1. MnFeTi2O6 (R3), at 1.5 GPa: r²SCAN atomic volume 10 Å^3/atom
2. Ag5AuSn2 (Pm): PET-OMat-S (machine-learned potential) (remark: without LO-TO splitting) highest phonon wavenumber at q = 0 (without LO–TO splitting) 137 cm⁻¹